Simulation summary

Ga4CaO7 (space group C2/c) by r2SCAN meta-GGA => average on-site force constant of Ca 134 N/m, average on-site force constant of Ga 378 N/m, average on-site force constant of O 256 N/m
Ca7H12Cl2 (space group P-6) by r2SCAN meta-GGA => average on-site force constant of Ca 102 N/m, average on-site force constant of H 49 N/m, average on-site force constant of Cl 65 N/m
Cu2FeInSe4 (space group I-42m) by r2SCAN meta-GGA => average on-site force constant of Cu 66 N/m, average on-site force constant of Fe 137 N/m, average on-site force constant of In 126 N/m, average on-site force constant of Se 130 N/m
Sr3In2Ge3O12 (space group Ia-3d) by r2SCAN meta-GGA => average on-site force constant of Sr 142 N/m, average on-site force constant of In 262 N/m, average on-site force constant of Ge 542 N/m, average on-site force constant of O 221 N/m
Ca3GeSe4 (space group Pmm2) by r²SCAN+rVV10 => average on-site force constant of Ca 83 N/m, average on-site force constant of Ge 55 N/m, average on-site force constant of Se 82 N/m
LaScSb (space group I4/mmm) by r²SCAN+rVV10 => average on-site force constant of La 85 N/m, average on-site force constant of Sc 80 N/m, average on-site force constant of Sb 100 N/m
CdK6O4 (space group P63mc) by r2SCAN meta-GGA => average on-site force constant of K 47 N/m, average on-site force constant of Cd 150 N/m, average on-site force constant of O 76 N/m
Sn2BaO3 (space group C2) by r2SCAN meta-GGA => average on-site force constant of Ba 91 N/m, average on-site force constant of Sn 224 N/m, average on-site force constant of O 149 N/m
NaHF2 (space group Pnnm) by r2SCAN meta-GGA => average on-site force constant of Na 64 N/m, average on-site force constant of H 105 N/m, average on-site force constant of F 136 N/m
Sc2PtMgO6 (space group R-3) by r2SCAN meta-GGA => average on-site force constant of Mg 168 N/m, average on-site force constant of Pt 689 N/m, average on-site force constant of Sc 252 N/m, average on-site force constant of O 224 N/m
FeZnAg2F7 weberite by r²SCAN+U => average on-site force constant of Ag 52 N/m, average on-site force constant of Zn 172 N/m, average on-site force constant of Fe 336 N/m, average on-site force constant of F 103 N/m
PbBrCl (space group Pnma) by r²SCAN+rVV10 => average on-site force constant of Pb 45 N/m, average on-site force constant of Br 43 N/m, average on-site force constant of Cl 55 N/m
V2Co21B6 (space group Fm-3m) by r2SCAN meta-GGA => average on-site force constant of V 144 N/m, average on-site force constant of Co 202 N/m, average on-site force constant of B 184 N/m
La2YScO6 (space group P21/c) by r2SCAN meta-GGA => average on-site force constant of La 182 N/m, average on-site force constant of Y 266 N/m, average on-site force constant of Sc 245 N/m, average on-site force constant of O 143 N/m
SnRhNb (space group F-43m) by r2SCAN meta-GGA => average on-site force constant of Nb 198 N/m, average on-site force constant of Rh 218 N/m, average on-site force constant of Sn 186 N/m
MgCa4Te5 (space group R-3m) by r²SCAN+rVV10 => average on-site force constant of Ca 67 N/m, average on-site force constant of Mg 39 N/m, average on-site force constant of Te 73 N/m
L12 Co3V by r2SCAN meta-GGA => average on-site force constant of V 131 N/m, average on-site force constant of Co 155 N/m
In7Te10 (space group R32) by r²SCAN+rVV10 => average on-site force constant of In 112 N/m, average on-site force constant of Te 93 N/m
L12 LaSn3 (space group Pm-3m) by r2SCAN meta-GGA => average on-site force constant of La 77 N/m, average on-site force constant of Sn 51 N/m
Al2Ru2LaB (space group P4/mmm) by r2SCAN meta-GGA => average on-site force constant of La 108 N/m, average on-site force constant of Ru 241 N/m, average on-site force constant of Al 133 N/m, average on-site force constant of B 189 N/m
Zn2Ca (space group P63/mmc) by r2SCAN meta-GGA => average on-site force constant of Ca 69 N/m, average on-site force constant of Zn 52 N/m
Rb3I2Cl (space group P-3m1) by r²SCAN+rVV10 => average on-site force constant of Rb 28 N/m, average on-site force constant of I 28 N/m, average on-site force constant of Cl 25 N/m
LaB2O4Cl (space group P-1) by r2SCAN meta-GGA => average on-site force constant of La 159 N/m, average on-site force constant of B 649 N/m, average on-site force constant of O 404 N/m, average on-site force constant of Cl 56 N/m
ordered Hg0.125Cd0.875Te (space group F-43m) by r²SCAN+rVV10 => average on-site force constant of Hg 62 N/m, average on-site force constant of Cd 76 N/m, average on-site force constant of Te 105 N/m